Calculated properties

rhombohedral Y3N2F2 in R-3m, No. 166 | r²SCAN+D4, for the best-conducting or the mean polarisation | lowest plasmon resonance energy (max-conductivity or avg. polarization) 2.09 eV
orthorhombic PdPtSe2 in Pmmm, No. 47 | HSE06 | calculated direct gap E_g^dir 0.80 eV | calculated energy gap including spin-orbit interaction 0.18 eV
hexagonal Ti6O9(BO3)N(10-10) in P-6, No. 174 | r²SCAN (remark: may be polar) | γ_surf 1.4 J/m²
ScVB4 in P6/mmm | r²SCAN | bulk modulus B 240 GPa
rhombohedral InSnS2(01-12) in R-3m, No. 166 | r²SCAN+rVV10 | γ_surf 0.1 J/m²
tetragonal Ag2AuSb in I4/mmm, No. 139 | r²SCAN | modulus of elasticity in shear 12 GPa | Young's modulus (Y) 35 GPa
TlCuO in P4/nmm | r²SCAN+U | D_calc 7.89 g/cc | E_compound − E_competing phases 26 meV atom⁻¹
Sc3GaB in Pm-3m, (210) surface | GGA-PBEsol | γ_surf 1.5 J/m²
orthorhombic strontium gallate (SrGa2O4) in Pmmn, No. 59 | PBE0 | net spin moment 0.0 μB per atom
tetragonal CuBe2BS4 in P-42m, No. 111 | Boltzmann equation in the hybrid HSE06 | coherence (tunnelling) conductivity normalised to total κ_L at 300 K (HSE06 + BTE) 0.76 % | ratio of largest to smallest principal lattice thermal conductivity at 300 K from the phonon Boltzmann equation at the HSE06 level 1.02 | lowest directional lattice thermal conductivity at 300 K from the Boltzmann transport equation with HSE06 20.76 W m-1 K-1 | average phonon linewidth-to-frequency ratio at 300 K from the Boltzmann transport equation with HSE06 0.71 % | directionally averaged HSE06 κ_L at 300 K 20.9 W m-1 K-1
trigonal MgSi5C5 in P3m1, No. 156 | r²SCAN | bulk modulus B 196 GPa
ScTiGaAl5 in P4/mmm | r²SCAN | formation energy -0.5 eV atom⁻¹
monoclinic Ba3CdCo2O6 in C2, No. 5 | r²SCAN+U | site magnetic moment (max.) 2.40 μB | volume magnetization μ_0M 0.00 T | energetic preference for ferromagnetism over the lowest-lying alternative ordering -39 meV per magnetic atom
hexagonal actinium mononitride (AcN) in P63mc, No. 186, temperature: 300, mass of: N, mass: 75.0 | Boltzmann equation in r²SCAN, with N's mass set to 75 | κ_l,avg (300 K, BTE, r2SCAN, mass of one element modified) 9.89 W m-1 K-1 | lattice thermal conductivity along the most conductive direction at 300 K (BTE, r2SCAN, atomic mass of one element changed) 11.68 W m-1 K-1 | r2SCAN BTE phonon thermal conductivity κ_ph in the direction of poorest heat conduction at 300 K, with one element assigned a different mass 8.99 W m-1 K-1 | r2SCAN-BTE phonon thermal conductivity anisotropy factor (highest/lowest direction) at 300 K after changing the atomic mass of one element 1.30 | isotopically pure average lattice thermal conductivity at 300 K (r2SCAN, BTE, one element's mass changed) 9.89 W m-1 K-1 | mean phonon Γ/ω at 300 K (r2SCAN BTE, atomic mass of one species altered) 1.20 %
alpha-tin(II) oxide in P4/nmm, No. 129 | r²SCANh | formation energy -1.3 eV atom⁻¹; vs measured: formation enthalpy = -286 kJ/mol (tetragonal)
cubic LiCdSb in F-43m, No. 216 | r²SCAN | net spin moment 0.0 μB per atom
monoclinic Mg3AuGa3 in C2/m, No. 12 | r²SCAN | current spin polarization P (majority minus minority) 0.00 % | minimum plasma energy ħω_p over all directions 3.95 eV | maximum plasma frequency over all directions 7.02 eV | ρ × λ 16.4 10⁻¹⁶ Ω m² | product of bulk resistivity and mean free path along the most favourable axis 10.4 10⁻¹⁶ Ω m² | worst-axis ρλ product 25.9 10⁻¹⁶ Ω m²
trigonal Li2Rh3As in P-3m1, No. 164 | r²SCAN | calculated energy gap 0.0 eV
triclinic AgHg2GaSCl3 in P-1, No. 2 | HSEsol | cell volume per atom 26 Å³/atom
rhombohedral InSbSeS2 in R-3m, No. 166 | optB86b-vdW | cell volume per atom 24 Å³/atom
monoclinic aluminum orthoniobate | r²SCAN, Reuss's bound at 300 K | bulk modulus in the Reuss approximation at T = 300 K from the r2SCAN meta-GGA 187.2 GPa
hexagonal TiTa4MoAs6 in P-6m2, No. 187 | r²SCAN | modulus of elasticity in shear 109 GPa | Young's modulus (Y) 270 GPa
monoclinic SrSbO3 in P21/c, No. 14 | r²SCAN | net spin moment 0.0 μB per atom
tetragonal LaC2 in I4/mmm, gap: HSE06 | r²SCAN, with independent particles | film thickness required to reach an optical density of 3 at 193 nm 108 nm | thin-film refractive index (n) at λ = 193 nm 2.28 | film k at 193 nm 0.96